First-principles data

crystal & space group & system & functional & remark & result \\
\hline
tetragonal Fe$_{2}$MnAl intermetallic & I4/mmm, tetragonal & (100) slab & DFT (r2SCAN) & - & work function 4.15 eV \\
orthorhombic Na$_{2}$GeO$_{3}$ & P2$_{1}$2$_{1}$2$_{1}$, orthorhombic & - & G0W0 from r²SCAN, with spin-orbit coupling where it matters, averaged at 300 K, over all directions & - & G0W0 avg. electron mass m* 0.397 m₀ \\
orthorhombic HfSb (hafnium antimonide) & Cmcm, orthorhombic & - & DFT (r2SCAN) & - & second-highest principal plasma energy divided by the highest 0.99; solar absorption efficiency of a flat surface 50 %; luminous transmittance in daylight (10 nm film) 24 %; localised surface plasmon Q factor (−ε$_{1}$/ε$_{2}$) for 633 nm light 0.00; R(633 nm) 50 %; polarization contrast in reflectance at 633 nm 5 points \\
CaHfS3 & Pnma & gap: HSE06, wavelength: 365, pitch: 164, height: 292 & an index that was given by hand & with an index that was given by hand & flat-lens zone efficiency at λ = 365 nm 15 %; Re(ñ) of the film at 365 nm 3.30; optical constant k of the film at 365 nm 0.60 \\
GdCuSi2 & Cmcm & gap: HSE06, wavelength: 365, period: 100, width: 30, height: 150 & an index that was given by hand & with an index that was given by hand & polarization extinction ratio (PER) of the wire grid at 365 nm 25.9 dB; wire-grid polarizer transmittance at 365 nm 66 %; Re(ñ) of the film at 365 nm 2.09; optical constant k of the film at 365 nm 2.63 \\
tetragonal Ba$_{2}$HfO$_{4}$ (barium hafnium oxide) & I4/mmm, tetragonal & - & r²SCAN+rVV10 & - & theoretical band gap E$_{g}$ 3.76 eV \\
tetragonal Li$_{4}$CuGa$_{3}$ intermetallic & P-4m2, tetragonal & - & DFT (r2SCAN) & - & r2SCAN electron-phonon resistivity at 300 K in the lowest-resistivity direction, including any SOC correction 8.81 μΩ-cm \\
Y3BiS6 & P21/m & temperature: 300 & hybrid DFT (HSE06) & - & lattice thermal cond. κ$_{latt}$ ∥ c (T = 300 K, HSE06, Boltzmann eq.) 1.35 W/(m·K) \\
Zn2TeS & I-42d & - & hybrid DFT (HSE06) & - & volume 24.1 Å³ per atom \\
trigonal FeCo$_{4}$Ga intermetallic & P3m1, trigonal & - & DFT (r2SCAN) & - & B$_{0}$ 186 GPa \\
Au4SnO4 & P42/n & - & DFT (r2SCAN) & - & magnetic moment per atom 0.00 μB/atom \\
CoGa2Al6 & P-62m & - & r²SCAN, from the optical spectrum & - & Drude plasma energy ħω_p 6.44 eV \\
monoclinic RbHg$_{3}$Br$_{7}$ (rubidium mercury bromide) & C2/m, monoclinic & - & r²SCAN+rVV10 & - & ρ 5.93 g/cm^3; ΔE vs. competing phases 24 meV/atom; cohesive energy E$_{c}$ 2.02 eV per atom \\
Zr4Co2In5 & P2/m & - & r²SCAN+rVV10, for the best-conducting or the mean polarisation & above a zero of ε1 at 0.93 eV that is too damped to count & energy ħω_pl of the lowest plasma resonance (highest-conductivity or mean polarisation) 14.28 eV \\
Ac2ZnO2 & I4/mmm & - & DFT (r2SCAN) & - & formation energy from the elements -2.43 eV per atom \\
rhombohedral Y$_{2}$CH & R-3m, rhombohedral & - & DFT (PBEsol) & - & volume 15.7 Å³ per atom \\